Calculated properties

formula	symmetry	system	functional	remark	result
Nb5HfC4	P-1	neutral Hf self-interstitial (Hf(i)), 30-atom simulation cell	DFT (r2SCAN)	-	electronic DOS in a window of about ±0.4 eV centered on the Fermi energy 0.382 states/eV per atom
CuSc2Se4	I4_1/amd	Cl substitutional on Se (Cl(Se)), substitution level 1/16	DFT (LDA)	-	electronic DOS in a window of about ±0.4 eV centered on the Fermi energy 0.434 states/eV per atom
ordered InP0.5Sb0.5	P2_1/m	(010)-oriented surface, 8.3-Å-thick slab	BEEF-vdW	doubtful	electronic DOS in a window of about ±0.2 eV centered on the Fermi energy 0.416 states/eV per atom
Zn2Pt3	R-3m	-	BEEF-vdW	doubtful: it includes the strain energy of another functional's geometry	ΔEf -0.34 eV atom⁻¹
ordered Hf0.5Zr0.5Cu3	Pmm2	neutral Cu vacancy (V(Cu)) (site 4 of 4), 32-atom supercell, referenced to the pure elements	DFT (r2SCAN)	-	E_form 0.91 eV
ordered PbS0.25Se0.5Te0.25	Cmmm	neutral Pb-on-Te antisite (Pb(Te)), 32-atom simulation cell	DFT (r2SCAN)	-	total magnetic moment per cell 2 Bohr magnetons; highest spin moment of any atom 0.580 Bohr magnetons
ordered Cd0.2Hg0.4Zn0.4Se	Imm2	(100)-oriented surface, 8.3-Å-thick slab	DFT (PBEsol)	-	E_vac − E_CBM 4.49 eV
Al2Mo4WTa	R-3m	(11-20)-oriented surface, 11.1-Å-thick slab	hybrid DFT (HSE06)	-	workfunction 4.64 eV
CuFeZr3	C2/m	(100)-oriented surface, 11.8-Å-thick slab	DFT (r2SCAN)	-	γ_surf 1.78 J m-2
AuAg3Ti3	Cmcm	-	MACE-MPA-0 (machine-learned potential)	-	polycrystalline shear wave velocity 1.946 km/s; Debye temperature from elastic constants 252.4 K
Al6CuPdBa2	R-3m	-	DFT (PBEsol)	-	electronic DOS in a window of about ±0.4 eV centered on the Fermi energy 0.319 states/eV per atom
GeSb2Te4	R-3m	(10-11)-oriented surface, 7.3-Å-thick slab	DFT (r2SCAN)	-	electronic DOS in a window of about ±0.2 eV centered on the Fermi energy 0.465 states/eV per atom
MgAs2	I4_122	Be substitutional on Mg (Be(Mg)), substitution level 1/16	DFT (r2SCAN)	-	energy of substitution 1.38 eV
MoTaSe2Te2	P3m1	neutral Mo vacancy (V(Mo)) (next to 6 Te), 36-atom supercell, referenced to the pure elements	SCAN+rVV10	doubtful: it includes the strain energy of another functional's geometry	E_form 3.67 eV
AgCuPt12Zr2	I4/mmm	-	DFT (r2SCAN)	-	density ρ 17.83 g cm⁻³; mean nearest-neighbour (NN) spacing 2.786 Å; cell length a 5.644 Å; lattice parameter c 15.76 Å; average distance between Cu and its 12 nearest neighbours 2.787 Å; average distance between Ag and its 12 nearest neighbours 2.814 Å
Ba2CN2Br2	C2/m	-	DFT (PBEsol)	-	me* 0.42 mₑ
ZnZr2C	-	film with its surfaces parallel to the (001) planes, roughly 9 angstroms thick, using the ordered phase's crystallographic axes, outermost zinc atoms replaced by cadmium	DFT (PBEsol)	-	calculated E_gap 0.00 eV
MoNb2Ta5C8	C2/m	neutral C vacancy (V(C)) (next to 2 Nb and 4 Ta), 32-atom supercell, referenced to the pure elements	hybrid DFT (HSE06)	doubtful: it includes the strain energy of another functional's geometry	E_form 0.60 eV
Al3Fe2Mn	P4/mmm	(101)-oriented surface, 8.1-Å-thick slab	PBEsol+DMFT	-	largest lasting magnetic moment of any d shell in the paramagnetic regime 2.824 Bohr magnetons; largest unscreened (instantaneous) d-shell local moment 3.145 Bohr magnetons
Ni2WTiSi2	P2_1/m	Mn substitutional on Ni (Mn(Ni)) (site 2 of 2), substitution level 1/8	DFT (PBEsol)	-	electronic DOS in a window of about ±0.4 eV centered on the Fermi energy 0.589 states/eV per atom
TiAsS4	P2/m	sheet, 2 layers	DFT (LDA)	-	workfunction 6.34 eV
Al8Fe5	I-43m	-	DFT (r2SCAN)	-	cell length a 8.775 Å
SnAuAs	-	film with its surfaces parallel to the (11-20) planes, roughly 8 angstroms thick, using the ordered phase's crystallographic axes, outermost gold atoms replaced by lithium	hybrid DFT (HSE06)	-	workfunction 3.79 eV
MoVS3Te	P3m1	I substituting for Te (next to 3 Mo), 16.7% I	rVV10	-	electronic DOS in a window of about ±0.4 eV centered on the Fermi energy 0.395 states/eV per atom; spin polarization near the Fermi level -27.73 %; total magnetic moment per cell 4.304 Bohr magnetons; highest spin moment of any atom 0.746 Bohr magnetons
Ag3Pd2Mg4	P-3m1	(10-10)-oriented surface, 11.7-Å-thick slab	MACE-MPA-0 (machine-learned potential)	-	γ_surf 1.05 J m-2
SnInSb	R3m	(11-20)-oriented surface, 6.3-Å-thick slab	DFT (PBEsol)	-	workfunction 4.15 eV
Ga3InTi2Ca	Fmm2	-	PET-OMat-S (machine-learned potential)	-	polycrystalline shear wave velocity 2.684 km/s; Debye temperature from elastic constants 331.6 K
Pd8NbTi2	P-1	Au substitutional on Pd (Au(Pd)) (site 1 of 4), substitution level 1/24	DFT (r2SCAN)	-	energy of substitution 0.20 eV
ordered MnP0.25As0.75	Pm	Ti substitutional on Mn (Ti(Mn)) (site 2 of 4), substitution level 1/16	DFT (PBEsol)	-	electronic DOS in a window of about ±0.4 eV centered on the Fermi energy 0.657 states/eV per atom; spin polarization near the Fermi level -32.40 %; total magnetic moment per cell 21.3 Bohr magnetons; highest spin moment of any atom 1.935 Bohr magnetons
pyrite-type PbO2	Pa-3	Ag substituting for Pb, 1 in 8	vdW-DF-cx	-	total magnetic moment per cell 0.931 Bohr magnetons; highest spin moment of any atom 0.231 Bohr magnetons
Sn2GaSb	I-42d	-	DFT (PBEsol)	-	mean atomic volume 31.9 Å³/atom
NiPt5Fe4	P4/mmm	(110)-oriented surface, 7.6-Å-thick slab	DFT (r2SCAN)	-	total magnetic moment per atom 1.60 μB per atom